First-principles data

| crystal | symmetry | system | theory | electron affinity [eV] | experiment |
|---|---|---|---|---|---|
| InN (11-20) surface | - | 3.5 Å thick | DFT-PBEsol | 4.45 | InN (P63mc): electron affinity 5.8 eV |
| trigonal Sr2PH (11-20) surface | No. 156 | 6.6 Å thick | DFT-PBE | 2.11 | - |
| bronze-phase TiO2 (0 0 1) surface | - | 6.3 Å thick | DFT (LDA) | 4.81 | TiO2 (rutile, P42/mnm): electron affinity 4 eV |
| rhombohedral ordered AlP0.5Sb0.5 (11-20) surface | No. 160 | 10.3 Å thick | r2SCAN+rVV10 | 4.59 | - |